Calculated properties

Formula & Space group & System & Method & Remark & Formation energy per atom [eV/atom] \\
\hline
Ba$_{2}$PtPdGa$_{6}$ & R$\bar{3}$m & - & r2SCAN & - & -0.62 \\
Pd$_{6}$NiAg$_{2}$Sn$_{3}$ & C2/m & - & vdW-DF-C09 & doubtful: it includes the strain energy of another functional's geometry & -0.33 \\
Cs$_{2}$CdGeSO$_{3}$ & P1 & - & PBEsol+D3(BJ) & doubtful: it includes the strain energy of another functional's geometry & -1.52 \\
TiPSe & Immm & - & LDA & doubtful: it includes the strain energy of another functional's geometry & -1.07 \\
RuIr5 & Cmmm & - & MACE-MPA-0 (machine-learned potential) & - & -0.02 \\
ScAgHfSe$_{4}$ & Imma & - & r2SCAN & - & -1.41 \\
Co$_{4}$Ni$_{4}$Cu$_{5}$Ru & Pm & - & SevenNet-0 (machine-learned potential) & - & 0.08 \\
ordered MoS$_{0.5}$Te$_{1.5}$ & Pmn2$_{1}$ & - & r²SCAN+rVV10 & - & -0.47 \\
InAl2AsSb2 & Imm2 & - & PBEsol & - & -0.18 \\
Ag$_{6}$GeSO$_{8}$ & I4$_{1}$/amd & - & HSE06 & doubtful: it includes the strain energy of another functional's geometry & -0.81 \\
CaCo2N2 & I4/mcm & - & PBEsol & - & -0.42 \\
AgSbGa$_{2}$S$_{5}$ & P3m1 & nanosheet, 1 monolayer & LDA & doubtful: it includes the strain energy of another functional's geometry & -0.43 \\
La2CuZn4Al3 & P-4m2 & - & optB88-vdW & doubtful: it includes the strain energy of another functional's geometry & -0.41 \\
Pt8In & I4/mmm & - & r²SCAN+SOC & doubtful: it includes the strain energy of another functional's geometry & -0.17 \\
Hf3PdNiCuAl3 & P-6 & - & PBEsol & - & -0.60 \\
WPt$_{2}$Cu & P4/mmm & - & r2SCAN & - & -0.27 \\
In$_{3}$GaAl$_{4}$Sb$_{8}$ & Pm & - & vdW-DF2 & - & -0.22 \\
half-Heusler ErNiSb & F-43m & - & PET-OMat-S (machine-learned potential) & - & -0.90 \\
In3Se2S2 & Imma & - & HSE06 & - & -0.56 \\
SrLa2Ir6Si6 & Fmmm & - & PBEsol & doubtful: it relaxed to a cell whose proportions differ from the given one's by over 8% & -1.02 \\
Y$_{6}$RuRh$_{5}$ & Cmmm & - & HSE06 & doubtful: it includes the strain energy of another functional's geometry & -0.96 \\
Pt$_{3}$Ge$_{2}$Si$_{2}$ & C2/m & - & PBEsol & - & -0.51 \\
YSc2Ir3 & P4/mmm & - & LDA & doubtful: it includes the strain energy of another functional's geometry & -0.95 \\
Hf$_{2}$TaMoSi$_{2}$ & Pmn2$_{1}$ & - & PBEsol & - & -0.78 \\
Rb2MgI4 & I4/mmm & - & r²SCAN+rVV10 & - & -1.70 \\
Ba$_{2}$PtSi & Amm2 & - & SG4 & doubtful: it includes the strain energy of another functional's geometry & -0.63 \\
Hf$_{2}$TiGe$_{2}$ & P4/mbm & - & PBEsol & - & -0.76 \\
Pb$_{2}$GeBr$_{6}$ & P$\bar{3}$1m & nanosheet, 1 monolayer & rVV10 & - & -0.99 \\
Na3InSb2 & P21/c & - & PBEsol & - & -0.37 \\
CsRbSn$_{2}$Bi$_{2}$ & Cm & - & r2SCAN & - & -0.36 \\
Ti$_{2}$V$_{3}$Al & Amm2 & - & r2SCAN & - & -0.11 \\
Ti3TaGa2C2 & P3m1 & - & HSE06 & doubtful: it includes the strain energy of another functional's geometry & -0.87 \\